Simulation summary

Task: estimate the r²SCAN result for barium palladium fluoride (Ba2PdF6) (#64).
Answer: highest polar longitudinal frequency 563 cm-1